First-principles data

PBEsol+DMFT gives ilmenite-type lithium niobate (R-3) (ε_biax = +1% in the (11-20) plane) a largest lasting moment of a d shell in the paramagnet of 0.000 μB and a largest instantaneous moment of a d shell of 1.365 μB.
PBEsol+DMFT gives NbCoCuAl (F-43m) a largest lasting moment of a d shell in the paramagnet of 0.143 μB and a largest instantaneous moment of a d shell of 1.735 μB.